RuCp2 adsorbed on bare cubic TaN(100), distorted, 0.65 intact molecules per nm² by vdW-DF2 (remark: the same calculation in r2SCAN+rVV10 missed its lab check; the thin slab distorts; the surface is metastable, as it has a lower form) → adsorption energy E_ads (negative = exothermic) -0.56 eV
adsorbed CH3 on a fluorinated monoclinic HfO2 (-111) surface carrying 18.3 F atoms per nm², 0.76 intact molecules per nm² by HSE06-D3//r²SCAN+rVV10 (remark: not checked against measurements; the surface is metastable, as it has a lower form) → adsorption energy E_ads (negative = exothermic) -0.33 eV
MoCl5 on a Si(100)-(2×1) slab whose dimer atoms each carry one Cl, 0.85 intact molecules per nm² by RPBE-D3//r²SCAN+rVV10 (remark: not checked against measurements) → adsorption energy E_ads (negative = exothermic) -0.38 eV
SiMe3(OH) adsorbed on Si0.5Ge0.5(100)-(2×1), with one H on each dimer atom, 0.82 intact molecules per nm² by r²SCAN+rVV10 (remark: not checked against measurements; one random arrangement of the alloy) → adsorption energy E_ads (negative = exothermic) -0.39 eV
TiBr4 adsorbed on the hydroxylated α-Al2O3 (0001) surface (15.3 bridging OH nm⁻²), 0.73 intact molecules per nm² by RPBE-D3//r²SCAN+rVV10 (remark: not checked against measurements) → adsorption energy E_ads (negative = exothermic) -1.31 eV
SF6 adsorbed on the α-quartz SiO2 (0001) surface (9.7 geminal silanols nm⁻²), 0.70 intact molecules per nm² by RPBE-D3//r²SCAN+rVV10 (remark: the same calculation in r2SCAN+rVV10 missed its lab check) → adsorption energy E_ads (negative = exothermic) -0.16 eV
tricarbonyl(1,3-cyclohexadiene)ruthenium adsorbed on hydroxylated monoclinic ZrO2(-111), with 4.5 bridging OH per nm², coverage 0.75 per nm², intact by ωB97M-V//r²SCAN+rVV10 (remark: not checked against measurements) → adsorption energy E_ads (negative = exothermic) -0.88 eV
PH3 adsorbed on bare Al(111), coverage 0.91 per nm², intact by rev-vdW-DF2 (remark: the same calculation in r2SCAN+rVV10 missed its lab check) → adsorption energy E_ads (negative = exothermic) -0.40 eV
adsorbed SOCl2 on hydroxylated anatase-TiO2(001), 4.7 terminal OH/nm², 0.78 intact molecules per nm² by ωB97M-V//r²SCAN+rVV10 (remark: not checked against measurements; the real surface's reconstruction is left out) → adsorption energy E_ads (negative = exothermic) -0.62 eV
SiH4 adsorbed on amorphous Si3N4 (F: 4.3 nm⁻², NH: 4.3 nm⁻²), 0.86 intact molecules per nm² by RPBE-D3//r²SCAN+rVV10 (remark: not checked against measurements; one small patch, and a learned potential made the glass; the surface is metastable, as it has a lower form) → adsorption energy E_ads (negative = exothermic) -0.30 eV
Al(EtCp)I2 adsorbed on Al/Co-terminated CoAl(110) by rev-vdW-DF2 (remark: this method missed its lab check; a bond is so stretched that an adsorbate may be little more than its pieces; some starts fell apart, so it may be short-lived) → E_ads (negative if bound) -4.11 eV, ΔE_form (ref. Al(s), CH4(g), HI(g), H2(g)) 0.83 eV
HNEt2 adsorbed on bare NiSi(010), in the setting Pnma, whose b is the shortest axis, 0.89 intact molecules per nm² by r²SCAN+rVV10 (remark: not checked against measurements; the thin slab distorts; the surface is metastable, as it has a lower form) → adsorption energy E_ads (negative = exothermic) -1.84 eV